1. tetragonal lanthanum monoantimonide (P4/mmm, tetragonal), (110) surface, 17.5 Å thick: PBEsol (remark: doubtful) E_vac − EF 3.52 eV
2. HfTi3Pd2 (P4mm), (110) surface, 8.8 Å film: PBEsol E_vac − EF 4.05 eV
3. orthorhombic pentatantalum trisilicide (Fmmm, orthorhombic), Au on the Ta site (Au_Ta) (site 1 of 3), site fraction 1/20: PBEsol energy of substitution 2.18 eV
4. tetragonal CaRh2GeP (I4mm, tetragonal), (100) surface, 10.1 Å thick: rVV10 E_vac − EF 4.21 eV
5. ScMnPt2 (I4/mmm), (100) surface, 8.2 Å film: TM computed VBM–CBM gap 0.00 eV
6. monoclinic TaNb3Co6Cu2 (Cm, monoclinic), neutral O at an interstitial site (O_i), pure-element reservoirs, 36-atom supercell: r²SCAN defect formation enthalpy ΔHf -2.71 eV
7. orthorhombic Fr4RbBr5 (Immm, orthorhombic), (010) surface, 3.6 Å thick: r2SCAN+SOC (remark: doubtful: it includes the strain energy of another functional's geometry) specific surface energy 0.11 J m-2
8. orthorhombic LaTaN2O (Fmm2, orthorhombic), P on the N site (P_N) (6-fold site), site fraction 1/16: PET-OMAD-S (machine-learned potential) energy of substitution 1.47 eV